When MgYZr2C (No. 123) is calculated with PET-OMAD-S (machine-learned potential), the stiffness matrix element C44 is 53.61 GPa, the νH is 0.236, the polycrystalline longitudinal elastic wave velocity vl is 6.014 km s⁻¹, the isotropic aggregate VS is 3.536 km s⁻¹ and the Debye temperature from elastic constants is 427.9 K. We ran PET-MAD-S 1.6 (machine-learned potential) on Sn7S2SeTe4 (No. 160) and found that its stiffness matrix element C44 is 16.20 GPa, its νH is 0.306, its polycrystalline longitudinal elastic wave velocity vl is 2.759 km s⁻¹, its isotropic aggregate VS is 1.459 km s⁻¹ and its Debye temperature from elastic constants is 156.5 K. We ran PET-MAD-S 1.6 (machine-learned potential) on CaZrGa (No. 129) and found that its stiffness matrix element C44 is 31.53 GPa, its νH is 0.288, its polycrystalline longitudinal elastic wave velocity vl is 4.466 km s⁻¹, its isotropic aggregate VS is 2.439 km s⁻¹ and its Debye temperature from elastic constants is 274.4 K. When YTiSb (P4/nmm) is calculated with PET-MAD-S 1.6 (machine-learned potential), the stiffness matrix element C44 is 43.07 GPa, the νH is 0.274, the polycrystalline longitudinal elastic wave velocity vl is 4.647 km s⁻¹, the isotropic aggregate VS is 2.594 km s⁻¹ and the Debye temperature from elastic constants is 300.1 K. When Al4GeAs2Se (I-42m) is calculated with GGA-PBEsol, the stiffness matrix element C44 is 45.02 GPa, the maximum zone-centre vibrational frequency of the computational cell is 377.9 cm-1, the νH is 0.274, the polycrystalline longitudinal elastic wave velocity vl is 5.548 km s⁻¹, the isotropic aggregate VS is 3.096 km s⁻¹ and the Debye temperature from elastic constants is 359.7 K. We ran GGA-PBEsol on SrAl2P2 (No. 194) and found that its stiffness matrix element C44 is 41.22 GPa, its νH is 0.232, its polycrystalline longitudinal elastic wave velocity vl is 6.481 km s⁻¹, its isotropic aggregate VS is 3.829 km s⁻¹ and its Debye temperature from elastic constants is 448.1 K. When Mg2Hg4STe5 (P3m1) is calculated with PET-OMAD-S (machine-learned potential), the stiffness matrix element C44 is 9.30 GPa, the νH is 0.375, the polycrystalline longitudinal elastic wave velocity vl is 2.901 km s⁻¹, the isotropic aggregate VS is 1.298 km s⁻¹ and the Debye temperature from elastic constants is 136.6 K. We ran MACE-MPA-0 (machine-learned potential) on ZrTaNbRu3 (No. 99) and found that its stiffness matrix element C44 is 36.77 GPa, its νH is 0.385, its polycrystalline longitudinal elastic wave velocity vl is 4.843 km s⁻¹, its isotropic aggregate VS is 2.091 km s⁻¹ and its Debye temperature from elastic constants is 275.0 K. We ran SevenNet-0+D3(BJ) (machine-learned potential) on Sc2YAl2N5 (No. 160) and found that its stiffness matrix element C44 is 116.1 GPa, its νH is 0.328, its polycrystalline longitudinal elastic wave velocity vl is 8.832 km s⁻¹, its isotropic aggregate VS is 4.467 km s⁻¹ and its Debye temperature from elastic constants is 676.3 K. We ran LDA on HfAuAl (No. 216) and found that its stiffness matrix element C44 is 77.61 GPa, its νH is 0.302, its polycrystalline longitudinal elastic wave velocity vl is 4.522 km s⁻¹, its isotropic aggregate VS is 2.410 km s⁻¹ and its Debye temperature from elastic constants is 297.3 K. We ran MACE-MPA-0 (machine-learned potential) on Sc3InO6 (No. 148) and found that its stiffness matrix element C44 is 70.50 GPa, its νH is 0.310, its polycrystalline longitudinal elastic wave velocity vl is 7.428 km s⁻¹, its isotropic aggregate VS is 3.895 km s⁻¹ and its Debye temperature from elastic constants is 557.2 K. We ran PET-OMat-S (machine-learned potential) on Li2CoSnS4 (No. 121) and found that its stiffness matrix element C44 is 24.09 GPa, its νH is 0.305, its polycrystalline longitudinal elastic wave velocity vl is 4.804 km s⁻¹, its isotropic aggregate VS is 2.546 km s⁻¹ and its Debye temperature from elastic constants is 307.1 K. When ScNiAs (No. 216) is calculated with LDA, the stiffness matrix element C44 is 83.86 GPa, the νH is 0.259, the polycrystalline longitudinal elastic wave velocity vl is 6.215 km s⁻¹, the isotropic aggregate VS is 3.542 km s⁻¹ and the Debye temperature from elastic constants is 471.1 K. We ran PET-OMat-S (machine-learned potential) on HfRh2Cu (P4/mmm) and found that its stiffness matrix element C44 is 104.5 GPa, its νH is 0.329, its polycrystalline longitudinal elastic wave velocity vl is 4.732 km s⁻¹, its isotropic aggregate VS is 2.390 km s⁻¹ and its Debye temperature from elastic constants is 324.5 K. When HfPdAgZn (F-43m) is calculated with HSE, the stiffness matrix element C44 is 43.55 GPa and the νH is 0.411. When TiPd7 (I4/mmm) is calculated with EAM (force field), the stiffness matrix element C44 is 61.22 GPa, the νH is 0.388, the polycrystalline longitudinal elastic wave velocity vl is 4.485 km s⁻¹, the isotropic aggregate VS is 1.919 km s⁻¹ and the Debye temperature from elastic constants is 260.6 K. We ran GGA-PBEsol on CsNa2As (R-3m) and found that its stiffness matrix element C44 is 5.49 GPa, its νH is 0.204, its polycrystalline longitudinal elastic wave velocity vl is 2.847 km s⁻¹, its isotropic aggregate VS is 1.737 km s⁻¹ and its Debye temperature from elastic constants is 177.4 K. When NaLi2YP2 (No. 164) is calculated with MACE-MPA-0 (machine-learned potential), the stiffness matrix element C44 is 45.38 GPa, the νH is 0.180, the polycrystalline longitudinal elastic wave velocity vl is 6.142 km s⁻¹, the isotropic aggregate VS is 3.837 km s⁻¹ and the Debye temperature from elastic constants is 479.6 K. We ran GGA-PBEsol on NaFePb2O6 (No. 146) (remark: doubtful) and found that its stiffness matrix element C44 is 41.42 GPa, its νH is 0.279, its polycrystalline longitudinal elastic wave velocity vl is 4.130 km s⁻¹, its isotropic aggregate VS is 2.288 km s⁻¹ and its Debye temperature from elastic constants is 326.8 K. When FeCo2Mg4 (No. 139) is calculated with MACE-MPA-0 (machine-learned potential), the stiffness matrix element C44 is 50.71 GPa, the νH is 0.303, the polycrystalline longitudinal elastic wave velocity vl is 5.242 km s⁻¹, the isotropic aggregate VS is 2.785 km s⁻¹ and the Debye temperature from elastic constants is 363.4 K. When MgHfGa6 (P4/mmm) is calculated with MACE-MPA-0 (machine-learned potential), the stiffness matrix element C44 is 26.28 GPa, the νH is 0.356, the polycrystalline longitudinal elastic wave velocity vl is 3.845 km s⁻¹, the isotropic aggregate VS is 1.816 km s⁻¹ and the Debye temperature from elastic constants is 233.8 K. We ran SevenNet-l3i5 (machine-learned potential) on Ta2NbW5 (No. 115) and found that its stiffness matrix element C44 is 63.43 GPa, its νH is 0.400, its polycrystalline longitudinal elastic wave velocity vl is 4.605 km s⁻¹, its isotropic aggregate VS is 1.882 km s⁻¹ and its Debye temperature from elastic constants is 247.7 K. When BaZnGe3 (I4mm) is calculated with MACE-MPA-0 (machine-learned potential), the stiffness matrix element C44 is 25.28 GPa, the νH is 0.344, the polycrystalline longitudinal elastic wave velocity vl is 3.583 km s⁻¹, the isotropic aggregate VS is 1.749 km s⁻¹ and the Debye temperature from elastic constants is 204.7 K. When FrLiHgS2 (No. 119) is calculated with PET-MAD-S 1.6+D3(BJ) (machine-learned potential), the stiffness matrix element C44 is 17.85 GPa, the νH is 0.221, the polycrystalline longitudinal elastic wave velocity vl is 2.942 km s⁻¹, the isotropic aggregate VS is 1.760 km s⁻¹ and the Debye temperature from elastic constants is 193.8 K.